Simulation summary

PBEsol ΔSCF on r²SCAN+rVV10 geometries predicts that a C atom (in a molecule with no bond to the surface; bonded to 3 H and C) of intact adsorbed EtSH on amorphous SiO2 with 4.1 OH per nm² (coverage 0.69 per nm²) (remark: its lab check passed, but had no case like this; one small patch, and a learned potential made the glass; the surface is metastable, as it has a lower form) has a C 1s core ionization energy (relative to the vacuum level of the surface with no adsorbate, calibrated using one experimental peak) of 290.05 eV.
RPBE ΔSCF on r²SCAN+rVV10 geometries gives a C atom (bonded to 3 H and Ga, and to Ru of the surface; one of 3 alike) of intact adsorbed GaMe3 on uncovered (0001) face of ruthenium (0.99 nm⁻² coverage) (remark: its lab check passed, but had no case like this; at best metastable, as a reacted form is lower) a C 1s core-level binding energy (CLBE, Fermi-level reference, aligned to one measured peak) of 283.45 eV.
HSE06 ΔSCF on r²SCAN+rVV10 geometries predicts that a C atom (bonded to H, C and N; 1.5 Å above the adsorbate-free surface's top heavy atom) of intact adsorbed imidazole on hydroxylated (-111) surface of monoclinic HfO<sub>2</sub> with 2.3 terminal and 2.3 bridging OH groups per nm² (0.76 nm⁻² coverage) (remark: its lab check passed, but had no case like this) has a C 1s core ionization energy (relative to the vacuum level of the surface with no adsorbate, calibrated using one experimental peak) of 291.29 eV.